Simulation summary

1. 4H-silicon carbide, C-site Nb, off-center Nb_C at the k site of the 4H polytype, +2 charge state with 1 unpaired electron, without free-carrier scattering, isotropic average: HSE06 (partly with r2SCAN force constants) + T-matrix and Boltzmann transport (remark: the same calculation in r2SCAN missed its lab check on dopants that give free carriers; the defect's scattering is probably a little low; leaves out scattering by the defect's spin or reorientation; from a small supercell, whose images affect the defect strongly) critical defect concentration for a 10% drop in κ_L at room temperature 1.2e+18 cm⁻³, critical defect concentration for a 50% drop in κ_L at room temperature 2.4e+19 cm⁻³